DFT results

r²SCAN gives intermetallic LiYb₆Cu₂₂ (space group Fm3̄m) a formation energy of -0.14 eV per atom. HSE06+D3 gives InBr (indium bromide) (space group Cmcm) a formation energy of -0.68 eV per atom. As measured, it has a formation enthalpy of -173.8 kJ/mol (298 K). r2SCAN+rVV10 predicts that Pr₆OsBr₁₀ (praseodymium osmium bromide) (space group P1̄) has a formation energy of -1.80 eV per atom. HSE06+D3 predicts that CuF₂ (copper fluoride) (space group Fmm2) has a formation energy of -1.66 eV per atom. Experimentally, CuF2 (P21/c) has a formation enthalpy of -1.875 eV/atom (298 K). r2SCAN+rVV10 gives RuAsP₃ (space group P1) a formation energy of -0.44 eV per atom. r2SCAN+U+rVV10 gives BaCuO₂ (barium copper oxide) (space group Cmcm) a formation energy of -1.92 eV per atom. r²SCAN predicts that MnGe (manganese germanide) (space group P6₃/mmc) has a formation energy of -0.12 eV per atom. r²SCAN gives Chevrel-phase CuMo₃S₄ (space group P1̄) a formation energy of -0.71 eV per atom.